DFT results

When V_O with 2 added F near the a-Al2O3/a-InGaZnO4 interface (2.5 Å into the amorphous InGaZnO4 from interface 2) is calculated with r2SCAN (remark: one site in one model; a nearby site is lower; a lower state of another sort isn't counted; a lower structure may be missing; not checked against measurements), the passivation energy with respect to molecular F2 for E_F at midgap of amorphous InGaZnO4 (exothermic < 0) is -6.42 eV and the energy of the passivation reaction with 2 HF that releases H2 (negative = exothermic), E_F at midgap of amorphous InGaZnO4 is -0.79 eV.